Simulation summary

Calculations on the (11-20) surface of Co4PdNi (P3m1) (7.6 Å film) with hybrid DFT (HSE06) (remark: doubtful: it includes the strain energy of another functional's geometry) yield a surface energy per unit area of 1.59 J/m2.
With DFT (r2SCAN), we obtain for Hf6In2N (P-3m1) a cell volume per atom of 19.5 Å³ per atom.
Calculations on the (10-10) surface of RuCoNi2 (R-3m) (4.4 Å film) with hybrid DFT (HSE06) yield an electronic density of states near the Fermi level (within about 0.2 eV) of 0.383 states/eV per atom, a spin polarisation of the electronic states near the Fermi level of -17.74 % and a largest on-site spin moment of 2.212 Bohr magnetons.
With DFT (r2SCAN), we obtain for an ordered PbS0.25Se0.25Te0.5(010) slab (C2/m) (film 8.8 angstroms in thickness) a valence band maximum below the vacuum level of 4.88 eV.
With DFT (r2SCAN), we obtain for the neutral Pd_Zn defect (next to 4 Pd and 4 Zn) in TiPdZn2 (F-43m) (32 atoms per supercell, pure elements as reference) a formation energy of 0.05 eV.
With DFT (LDA), we obtain for a Sr6Pt2Pd(11-20) slab (P-31m) (film 11.0 angstroms in thickness) a vacuum work function of 1.67 eV.
With DFT (r2SCAN), we obtain for WTi2O6 (P-31m) a unit-cell edge length a of 4.975 Å, a c lattice constant of 4.393 Å, a theoretical density of 6.623 g/cm^3, a ⟨d_NN⟩ of 1.979 Å and a shortest interatomic distance of 1.975 Å.
Calculations on a Zn3S2Te(10-10) slab (P6_3mc) (film 10.3 angstroms in thickness) with HSE03+SOC (remark: doubtful: it includes the strain energy of another functional's geometry) yield a surface energy per unit area of 0.52 J/m2.
Calculations on VB3 (R-3m) with DFT (LDA) yield an electronic density of states near the Fermi level (within about 0.4 eV) of 0.218 states/eV per atom.
With DFT-PBEsol, we obtain for a RbKSe5(010) slab (Cm) (film 21.0 angstroms in thickness) a valence band maximum below the vacuum level of 4.43 eV.
Calculations on the Cr_Fe defect (next to 8 Fe) in D03 Fe3Ge (1/24 substitution) with SevenNet-0 (machine-learned potential) yield a substitutional energy of 0.13 eV.
Calculations on Zn4TeS3 (P-43m) with DFT-PBEsol yield a theoretical density of 4.737 g/cm^3, a ⟨d_NN⟩ of 2.378 Å, a unit-cell edge length a of 5.541 Å, an average distance from S to its 4 nearest neighbors of 2.355 Å and an average distance from Te to its 4 nearest neighbors of 2.546 Å.
With DFT (r2SCAN), we obtain for BaAgSn (P213) a calculated band gap of 0.00 eV.
With MEAM (force field), we obtain for the (100) surface of Pt3Ni (I4/mmm) (7.7 Å film) a surface energy per unit area of 2.17 J/m2.
With DFT (r2SCAN), we obtain for SnO2 (tin dioxide) (P6_322) a calculated band gap of 2.71 eV. As measured, SnO2 (phase not stated) has a band gap of 3.5 eV (approximate value, undoped n-type).
With WC, we obtain for the Sn_Ga defect in CsGaSe2 (C2/c) (1/8 substitution) (remark: doubtful) a calculated largest gap near E_F of 1.161 eV.